{"compound": "interstitial C atom at the boundary between fcc Rh grains meeting on (1 -4 1)/(-11 -4 5), asymmetric Σ27, 35.4°", "system": "number 2 of 129 candidate sites, most stable first, ranked by a machine-learned force field, solute areal density 1.09 nm⁻²", "method": "r2SCAN", "nearest-neighbor C-Rh distance (shortest) [Å]": 1.97, "Bader charge on the carbon solute [e]": -0.54, "C solute Voronoi volume [Å³]": 9.6}